We ran DFT (r2SCAN) on tetragonal YAgMgF6 (space group P42nm) and found that its d_NN(Mg–F) is 1.98 Å, its d_NN(Y–F) is 2.17 Å and its d_NN(Ag–F) is 2.36 Å.

We ran DFT (r2SCAN) on La2RuZnC (space group P4/mmm) and found that its d_NN(Ru–C) is 1.95 Å, its d_NN(La–C) is 2.67 Å and its d_NN(La–Zn) is 3.30 Å.

We ran DFT (r2SCAN) on orthorhombic Ca4AuSn3 (space group Pmm2) and found that its d_NN(Au–Sn) is 2.81 Å, its closest Sn–Sn contact distance is 2.90 Å, its d_NN(Ca–Au) is 3.07 Å and its d_NN(Ca–Sn) is 3.23 Å.

We ran r2SCAN+rVV10 on monoclinic K2CeBiSe4 (space group P2/m) and found that its d_NN(Bi–Se) is 2.96 Å, its d_NN(Ce–Se) is 2.98 Å and its d_NN(K–Se) is 3.29 Å.

When rhombohedral BiNi2InO6 (space group R3) is calculated with r2SCAN+U, the d_NN(Ni–O) is 2.04 Å, the d_NN(Bi–O) is 2.10 Å and the d_NN(In–O) is 2.11 Å.

We ran r2SCAN+rVV10 on monoclinic Tl2ErBiS4 (space group P2/m) and found that its d_NN(Er–S) is 2.73 Å, its d_NN(Bi–S) is 2.81 Å and its d_NN(Tl–S) is 3.15 Å.

When monoclinic C10H8N6 (space group P21) is calculated with r2SCAN+rVV10, the d_NN(H–N) is 1.06 Å, the d_NN(C–H) is 1.08 Å, the closest N–N contact distance is 1.29 Å, the d_NN(C–N) is 1.32 Å and the closest C–C contact distance is 1.36 Å.

We ran DFT (r2SCAN) on monoclinic Ta2VTe4 (space group C2/m) and found that its d_NN(V–Te) is 2.74 Å and its d_NN(Ta–Te) is 2.75 Å.

We ran r2SCAN+U+rVV10 on triclinic CsRbCo2Cl8 (space group P-1) and found that its d_NN(Co–Cl) is 2.17 Å, its d_NN(Rb–Cl) is 3.28 Å and its d_NN(Cs–Cl) is 3.49 Å.

We ran DFT (r2SCAN) on monoclinic Ti4Pd3Au2 (space group C2/m) and found that its d_NN(Ti–Pd) is 2.70 Å and its d_NN(Ti–Au) is 2.75 Å.

We ran DFT (r2SCAN) on orthorhombic MnAu3Al2 (space group Cmmm) and found that its d_NN(Au–Al) is 2.69 Å and its d_NN(Mn–Au) is 2.77 Å.

We ran DFT (r2SCAN) on AcNiZn (space group P-6m2) and found that its d_NN(Ni–Zn) is 2.49 Å and its d_NN(Ac–Ni) is 3.26 Å.

We ran DFT (r2SCAN) on monoclinic Ba2Ag3In (space group Cm) and found that its d_NN(Ag–In) is 2.90 Å, its closest Ag–Ag contact distance is 2.94 Å and its d_NN(Ba–Ag) is 3.40 Å.

When orthorhombic CsRb2CaF5 (space group Immm) is calculated with DFT (r2SCAN), the d_NN(Ca–F) is 2.20 Å, the d_NN(Rb–F) is 2.73 Å and the d_NN(Cs–F) is 3.26 Å.

When hexagonal Mg4Rh2GeSi (space group P-6m2) is calculated with DFT (r2SCAN), the d_NN(Rh–Ge) is 2.43 Å, the d_NN(Rh–Si) is 2.43 Å and the d_NN(Mg–Rh) is 2.83 Å.

We ran DFT (r2SCAN) on tetragonal NiPd4Pt3 (space group I4/mmm) and found that its d_NN(Ni–Pd) is 2.70 Å, its d_NN(Pd–Pt) is 2.70 Å and its closest Pt–Pt contact distance is 2.74 Å.